Computed values

Crystal; Symmetry; Functional; Average DOS within approximately ±0.4 eV of the Fermi level [states/eV per atom]
Pd2AsSe; P21/c; TM; 0.483